Computed values

Compound, Space group, Theory, Volume [Å³ per atom]
La2Se3S, "Imm2, no. 44", r²SCAN, 29.1
intermetallic CaMg2Cu2, "P-1, no. 2", HSE, 22.0